- MnTi15S32 (R-3m): r²SCANh enthalpy of formation -1.5 eV/atom
- orthorhombic ZnSiSbP (I2_12_12_1, no. 24): r²SCAN enthalpy of formation -0.1 eV/atom
- Bi2Mg4O9 (P3c1): HSE enthalpy of formation -1.8 eV/atom
- Ca2Bi2Se5 (P-3m1): HSE enthalpy of formation -1.2 eV/atom
- Cu2MoO4 (I41/amd): HSEsol enthalpy of formation -1.3 eV/atom
- tetragonal CuIn3P2S2 (P-4m2, no. 115): r²SCAN+rVV10 enthalpy of formation -0.5 eV/atom
- orthorhombic CuGePS (Pca2_1, no. 29): r²SCAN enthalpy of formation -0.3 eV/atom
- orthorhombic Lu-Ni-In-Sn compound Lu2NiIn2Sn4 (Cmmm, no. 65): r²SCAN enthalpy of formation -0.4 eV/atom
- triclinic yttrium zirconium niobium oxide (Y7ZrNb8O32) (P1, no. 1): r²SCANh enthalpy of formation -3.4 eV/atom
- triclinic Sr7NiRh8Te8O48 (P1, no. 1): HSE enthalpy of formation -1.4 eV/atom
- SnC6P2H18Cl4 (P21/c): r²SCAN+rVV10 enthalpy of formation -0.4 eV/atom
- HgCd2Te2Se (Cmc21): r²SCAN+rVV10 enthalpy of formation -0.4 eV/atom
- rhombohedral In31AsO48 (R3, no. 146): r²SCANh enthalpy of formation -1.8 eV/atom
- orthorhombic Mg-In-Sn compound Mg2In6Sn (Fmmm, no. 69): r²SCAN+rVV10 enthalpy of formation 0.0 eV/atom
- MgB12C2 (Imma): r²SCAN+rVV10 enthalpy of formation -0.2 eV/atom
- tetragonal lanthanum iron germanide (LaFeGe3) (I4mm, no. 107): r²SCAN enthalpy of formation -0.4 eV/atom
- orthorhombic lanthanum hafnium oxide (La2Hf2O7) (Cmc2_1, no. 36): HSE enthalpy of formation -3.6 eV/atom
- tetragonal magnesium titanium nitride (MgTi4N5) (I4/m, no. 87): r²SCANh enthalpy of formation -1.8 eV/atom
- orthorhombic strontium gallium phosphide (SrGaP) (Pnma, no. 62): r²SCAN enthalpy of formation -0.7 eV/atom
- triclinic Ca8La8Fe8Sn7SbO48 (P1, no. 1): r²SCAN+U enthalpy of formation -2.7 eV/atom
- 1T-ZrS2 (P-3m1, no. 164): r²SCAN+D4 enthalpy of formation -1.8 eV/atom; vs measured: formation enthalpy = -569 kJ/mol (trigonal)
- Sc8Al7CrF48 (R-3): r²SCAN enthalpy of formation -4.0 eV/atom
- orthorhombic scandium hafnium nitride (ScHf2N3) (Immm, no. 71): r²SCAN enthalpy of formation -2.0 eV/atom
- monoclinic zirconium titanium nitride (ZrTi5N4) (C2/m, no. 12): r²SCAN enthalpy of formation -1.6 eV/atom